gaseous RuO3F2, name: difluorotrioxoruthenium / ωB97M-V//ωB97X-D3(BJ) (remark: spin-contaminated) / weight of F-centered 2p orbitals in the vertical-ionization hole orbital 54 % / weight of O-centered 2p orbitals in the vertical-ionization hole orbital 25 % / weight of Ru-centered 4d orbitals in the vertical-ionization hole orbital 19 % / RMS radius of the vertically ionized orbital 1.7 Å
gaseous CoF4, name: cobalt tetrafluoride / ωB97M-V//ωB97X-D3(BJ) / weight of F-centered 2p orbitals in the vertical-ionization hole orbital 100 % / RMS radius of the vertically ionized orbital 1.8 Å
gaseous CH3CF3, name: 1,1,1-trifluoroethane / ωB97M-V//ωB97X-D3(BJ) / weight of F-centered 2p orbitals in the vertical-ionization hole orbital 55 % / weight of C-centered 2p orbitals in the vertical-ionization hole orbital 34 % / weight of H-centered 1s orbitals in the vertical-ionization hole orbital 5 % / RMS radius of the vertically ionized orbital 1.5 Å
gaseous c-C5F10, name: decafluorocyclopentane / ωB97M-V//ωB97X-D3(BJ) / weight of F-centered 2p orbitals in the vertical-ionization hole orbital 57 % / weight of C-centered 2p orbitals in the vertical-ionization hole orbital 36 % / proportion of the orbital vacated on vertical ionisation lying outside the occupied shells of the free atoms 5 % / RMS radius of the vertically ionized orbital 1.9 Å
gaseous XeF4, name: xenon tetrafluoride / ωB97M-V//ωB97X-D3(BJ) / weight of F-centered 2p orbitals in the vertical-ionization hole orbital 59 % / weight of Xe-centered 5p orbitals in the vertical-ionization hole orbital 38 % / RMS radius of the vertically ionized orbital 1.8 Å
gaseous GaF3, name: gallium trifluoride / ωB97M-V//ωB97X-D3(BJ) / weight of F-centered 2p orbitals in the vertical-ionization hole orbital 100 % / RMS radius of the vertically ionized orbital 1.9 Å
gaseous AsF5, name: arsenic pentafluoride / ωB97M-V//ωB97X-D3(BJ) / weight of F-centered 2p orbitals in the vertical-ionization hole orbital 100 % / RMS radius of the vertically ionized orbital 1.8 Å
gaseous BeF2, name: beryllium difluoride / ωB97M-V//ωB97X-D3(BJ) / weight of F-centered 2p orbitals in the vertical-ionization hole orbital 100 % / RMS radius of the vertically ionized orbital 1.5 Å